At the harmonic transition-state theory on r2SCAN+rVV10//rev-vdW-DF2 level, the reaction AlH3(N(CH3)3)* → AlH2(N(CH3)3)* + H* on Al/Sc-terminated Al3Sc(111) precovered with 16.4 Al per nm² (periodic surface cell of 1.16 square nanometres) (remark: the same calculation in rev-vdW-DF2 missed its lab check on clean surfaces' barriers; the surface itself rearranges; the barrier may be too high, as the path starts above the reactants' lowest state; may be too fast, as any rise to the separated fragments isn't counted) shows a log₁₀ of the forward rate constant kf (s⁻¹) at 200 °C of 8.0, a log₁₀ of the forward rate constant kf (s⁻¹) at 300 °C of 8.8 and a log₁₀ of the forward rate constant kf (s⁻¹) at 400 °C of 9.4.
At the r2SCAN with HSE06 band edges level, a Liᵢ center in bixbyite Sc₂O₃ (at the chemical-potential limit giving the lowest formation energy, Δμ(Li) = -0.13 eV (elemental reference)) (remark: a lower state may be missing; not checked against measurements) shows a formation energy at the VBM for charge state +1 of -3.45 eV and a defect formation energy at mid-gap of -0.60 eV.
At the rev-vdW-DF2//r2SCAN+rVV10 level, the reaction Hf(NEtMe)4 → Hf(NEtMe)3* + NEtMe* (dissociative adsorption) on bare (0001) surface of α-Al₂O₃ (1.37 nm² simulation cell) (remark: r2SCAN+rVV10 missed its lab check on barriers; the saddle may be that of another motion) shows an Ea (relative to the adsorbed state) of 0.52 eV, a relative energy of the transition state (zero = separated reactants) of -5.07 eV and a reverse activation barrier Ea(rev) of 0.13 eV.
According to r2SCAN + T-matrix and Boltzmann transport, Se on N's site in wurtzite AlN in P63mc (charge -1, no free-carrier scattering, 1e20 defects/cm³) (remark: this method missed its lab check on dopants that give free carriers) has a mean phonon-defect scattering rate at 2 THz (mass perturbation only) of 0.79 ns⁻¹, a mean phonon-defect scattering rate at 3 THz (mass perturbation only) of 5.5 ns⁻¹, a mean phonon-defect scattering rate at 4 THz (mass perturbation only) of 29 ns⁻¹, a mean phonon-defect scattering rate at 6 THz (mass perturbation only) of 200 ns⁻¹, a mean phonon-defect scattering rate at 8 THz (mass perturbation only) of 60 ns⁻¹ and a mean phonon-defect scattering rate at 12 THz (mass perturbation only) of 88 ns⁻¹.
According to PBE0-D3(BJ)//ωB97X-D3(BJ), the gas-phase dissociative ionization e⁻ + WMe4 → WMe3⁺ + CH3 + 2 e⁻ (remark: not checked against measurements; a ground state's spin is unsure) has a thermochemical reaction threshold ΔE(0 K) of 9.82 eV.
At the DFT (LDA) level, TiO₂ in the anatase structure with Ti-site substitution of 1 Hf per 8 f.u. ((001) film at +2% biaxial strain, space group P2, the ideal anatase cell's axes a ≤ b) (remark: the same calculation in r2SCAN+rVV10 missed its lab check; the cell is polar, so this may be a frozen ferroelectric's response; r2SCAN+rVV10 missed a lab check of how strain shifts anatase's soft mode) shows a soft-mode frequency along the a axis of 100 1/cm, an ω_soft (E ∥ b) of 100 1/cm, a wavenumber of the soft transverse optical phonon polarised along c of 100 1/cm, a proportion of the ionic dielectric response along a arising from the soft phonon of 0.15, a ratio of the soft-mode dielectric strength to the ionic permittivity along b of 0.15 and a fractional soft-mode contribution to ε_ion along c of 0.11.
At the HSE06 on r2SCAN geometries level, an O atom (bonded to 3 In and 1 Ga; 2.65 Å from the defect) at an O vacancy holding one H (charge +1; as H on metal; the missing O was bonded to 2 In and 1 Zn; nearest metals In at 2.0 Å, In at 2.2 Å, Zn at 2.6 Å, Ga at 3.4 Å and Ga at 3.6 Å) in InGaZnO₄ (amorphous) (remark: such values missed their lab check; a learned potential made the glass; includes a lasting rearrangement of the glass) shows a C_Q(¹⁷O) of -2.04 MHz.
According to DFT-r2SCAN, V_O near the a-Al₂O₃/a-InGa₃Zn₂O₈ interface (layer: amorphous Al₂O₃, distance from interface 1: 1.2 Å, bonded atoms: 2 Al + 1 Ga) (remark: one site in one model; a nearby site is lower; a lower state of another sort isn't counted; includes a wider rearrangement of the stack; not converged with the cell's size; a lower structure may be missing; the same calculation in HSE06 missed its lab check) has an effective correlation energy U_eff at charge state +1 of -0.73 eV.
At the transition-state theory on HSE06-D3(BJ)//r2SCAN+rVV10 level, the reaction N-H* + Ti(NMe2)4 → N-Ti(NMe2)3* + HNMe2 (Ti(NMe2)4 = tetrakis(dimethylamido)titanium) on amorphous Si₃N₄ with 4.3 NH₂ and 4.3 NH per 100 Å² of surface (lateral cell area 1.16 nm², under 10 Pa of gas) (remark: r2SCAN+rVV10 missed its lab check on sticking probabilities; its edge-sharing tetrahedra may be unusually reactive; one patch of a glass that a learned potential made; the slab has a lower form) shows a log10 of the site-normalised net rate (s⁻¹) at 150 °C, parallel reactions not considered of 1.8, a log10 of the site-normalised net rate (s⁻¹) at 250 °C, parallel reactions not considered of 0.7, a log10 of the site-normalised net rate (s⁻¹) at 350 °C, parallel reactions not considered of -0.1 and a log10 of the site-normalised net rate (s⁻¹) at 450 °C, parallel reactions not considered of -0.6.
According to r2SCAN+rVV10 on r2SCAN geometries, an extra Tl atom in OSG (SiCOH) in which one quarter of the bridges are CH₂ (q = +1, midgap Fermi level, mean over the most stable site in each supercell) (remark: not checked against measurements; the glass is a bond-switching model) has a formation energy with μ_Tl = E(bulk Tl) of 0.53 eV and a solution energy with a gas-phase Tl atom as reference of -1.82 eV.
According to DFT-r2SCAN, interstitial Si in α-quartz SiO2 in P3221 (in its lowest form at each charge) (remark: a doubtful state; not checked against measurements) has a (2+/4+) defect level above the top of the valence band of 1.32 eV.
At the scalar-relativistic r2SCAN level, a single gas-phase pair of neutral Tc and W atoms (ΔE = E_pair − ΣE_atom, lowest electronic state identified) (remark: not checked against measurements) shows an interaction energy at a separation of 0.8 Å of 626.0 eV, an interaction energy at a separation of 0.9 Å of 366.4 eV and an interaction energy at a separation of 1 Å of 215.7 eV.